DFT results

## orthorhombic strontium nickel zinc germanide (SrNiZnGe2) (F222)
r2SCAN meta-GGA results
DOS near EF (about ±0.4 eV): 0.439 states/eV per atom
Voigt–Reuss–Hill shear modulus: 44.13 GPa
Young's modulus E in the Hill approximation: 111.6 GPa
Poisson's ratio νH in the Hill approximation: 0.265
longitudinal sound speed in the polycrystalline material: 4.645 km/s
transverse wave speed cT in a polycrystalline solid: 2.627 km/s

## Zr2Ge (P31m), neutral Zr vacancy (11-fold site), 27-atom cell
r2SCAN meta-GGA results
mean outward relaxation of the nearest neighbours around the defect: -0.014 Å
maximum host-atom displacement Δr_max: 0.185 Å

## Al2NP (P-4m2)
rMS-RPBEl results
remark: doubtful: the average over energy may be far from the value at the Fermi level itself, and can even change the other way
DOS near EF (about ±0.4 eV): 0.135 states/eV per atom

## hexagonal BaSn3 intermetallic (P6_3/mmc), (0001) facet, thickness t = 8.1 Å
r2SCAN meta-GGA results
workfunction: 3.6 eV

## orthorhombic Ta5Au intermetallic (Cmmm), (1 0 0) facet, thickness t = 5.1 Å
r2SCAN+SOC results
computed electronic band gap: 0.0 eV

## tetragonal Hg3STe2 (I-4m2), (1 0 0) facet, thickness t = 8.9 Å
LAK results
computed electronic band gap: 0.6 eV

## trigonal Ru3Co2 intermetallic (P-3m1)
r2SCAN meta-GGA results
net magnetization: 0.7 Bohr magnetons per atom

## triclinic TaNb3Mo intermetallic (P-1)
MACE-MPA-0 (machine-learned potential) results
Voigt–Reuss–Hill shear modulus: 35.03 GPa
Young's modulus E in the Hill approximation: 99.32 GPa
Poisson's ratio νH in the Hill approximation: 0.417
longitudinal sound speed in the polycrystalline material: 4.865 km/s
transverse wave speed cT in a polycrystalline solid: 1.831 km/s
ΘD (elastic): 237.5 K

## rhombohedral Ni2CuAl4 intermetallic (R3m), Vac_{Al} (q = 0) (site 1 of 4), 28 atoms per supercell, pure elements as reference
HSE06 hybrid DFT results
remark: doubtful: it includes the strain energy of another functional's geometry
formation energy: 1.7 eV

## triclinic HHgI (P1), ultrathin sheet, 1 monolayer
r2SCAN+D3(BJ) results
remark: doubtful
harmonic mean of the directional hole effective masses: 3.275 m₀

## tetragonal magnesium dicarbide (P4_2/mnm), Se_{C}, 1 in every 32 substituted
TASK results
computed largest gap near EF: 1.733 eV
computed E_gap (HOMO-LUMO): 0.926 eV

## orthorhombic ordered SrPtGa0.5Al0.5 (Ibam), (1 1 0) facet, thickness t = 11.4 Å
r2SCAN+SOC results
workfunction: 3.0 eV

## hexagonal AlC2Hf4Te (P-6m2), Al_{Hf} (q = 0) (site 1 of 2), 32 atoms per supercell, pure elements as reference
DFT (PBEsol) results
formation energy: 2.5 eV

## tetragonal cobalt lithium germanide (Co2LiGe) (P4/mmm)
PBEsol+DMFT results
largest long-lived d-shell local moment in the paramagnetic state: 0.164 μ_B
max. d-shell μ_inst: 1.378 μ_B
quasiparticle mass renormalization: 1.503

## orthorhombic Co4Ni3 intermetallic (Immm), (1 0 0) facet, thickness t = 4.9 Å
vdW-DF2 results
remark: doubtful: it includes the strain energy of another functional's geometry
surface energy: 1.8 J m-2

## cubic NpCo2 intermetallic (Fd-3m), Au_{Co}, 1 in every 16 substituted
DFT (PBEsol) results
remark: doubtful
a: 6.887 Å
average distance from the dopant site to its 6 nearest neighbors: 2.494 Å